Computed values

3C-SiC (F-43m) with P on 3.7% of the Si sites (1.8×10²¹ cm⁻³), periodic array of neutral dopants, at the undoped r2SCAN lattice, no spin-orbit coupling | LAK on r2SCAN geometries (remark: not checked against measurements) | penetration of the Fermi level into the rigid conduction band of the undoped host filled with as many electrons: 0.694 eV | DOS(EF) of the pristine host under equivalent rigid-band electron doping: 4.4e+21 per eV per cm³
In2O3 (Ia-3) doped with antimony to 9.5×10²⁰ cm⁻³ (3.12% of the indium sites), uncharged dopants in a regular array, each next to 6 oxygen atoms, r2SCAN lattice as before doping, point symmetry -3 at the dopant, SOC ignored | r²SCAN (remark: not checked against measurements; another form is close in energy, and other methods may prefer it; the Fermi level is uncertain) | Fermi level relative to the conduction band minimum: 1.686 eV
O-doped GaN (P63mc, 2.78% of N sites substituted, 1.2×10²¹ cm⁻³), non-SOC calculation, ordered array of neutral impurities, host at its undoped r2SCAN lattice constants | TASK on r2SCAN geometries (remark: not checked against measurements) | EF − E_CBM of the pure host at equal electron concentration with a homogeneous compensating background charge: 1.334 eV
silicon-doped GaAs (F-43m) with a dopant concentration of 3.4×10²⁰ atoms/cm³ (1.56% of the gallium replaced), non-SOC calculation, ordered array of neutral impurities, host at its undoped r2SCAN lattice constants | LAK on r2SCAN geometries (remark: not checked against measurements; the sampled k-points may miss some valleys) | EF − E_CBM of the pure host at equal electron concentration with a homogeneous compensating background charge: 0.479 eV
In2O3 (Ia-3) with Sn on 3.12% of the In sites (9.5×10²⁰ cm⁻³), periodic array of neutral dopants, site beside 6 O, at the undoped r2SCAN lattice, site symmetry -3, no spin-orbit coupling | TASK on r2SCAN geometries (remark: not checked against measurements; another form is close in energy, and other methods may prefer it) | penetration of the Fermi level into the rigid conduction band of the undoped host filled with as many electrons: 1.110 eV | DOS(EF) of the pristine host under equivalent rigid-band electron doping: 1.6e+21 per eV per cm³
InGaZnO4 (R3m) with Si on 11.1% of the Zn sites (1.4×10²¹ cm⁻³), crystal with Ga and Zn in separate layers, periodic array of neutral dopants, at the undoped r2SCAN lattice, no spin-orbit coupling | LAK on r2SCAN geometries (remark: not checked against measurements) | Fermi level relative to the conduction band minimum: 1.834 eV
Si-doped ZnO (P63mc, 2.78% of Zn sites substituted, 1.2×10²¹ cm⁻³), non-SOC calculation, ordered array of neutral impurities, host at its undoped r2SCAN lattice constants | LAK on r2SCAN geometries (remark: not checked against measurements) | Fermi level relative to the conduction band minimum: 1.624 eV
InGaZnO4:H (R3m, 6.25% substitution on the O site, [H] = 3.1×10²¹ cm⁻³), crystal with Ga and Zn in separate layers, periodic array of neutral dopants, site beside 1 Ga and 3 Zn, at the undoped r2SCAN lattice, no spin-orbit coupling | TASK on r2SCAN geometries (remark: not checked against measurements; the Fermi level is uncertain) | Fermi level relative to the conduction band minimum: 1.409 eV